First-principles data

crystal & symmetry & system & functional & result \\
\hline
CrRu2 & C2/m & (100) surface, 13.9 Å film & DFT (r2SCAN) & mean NN distance 2.498 angstrom; slab thickness d between the centres of the outermost atoms 12.34 angstrom; shortest nearest-neighbor distance 2.427 angstrom \\
Co2Ni7 & P-31m, no. 162 & (11-20) face, 8.5 Å slab & MACE-MPA-0 (machine-learned potential) & surface energy σ 2.6 J m⁻² \\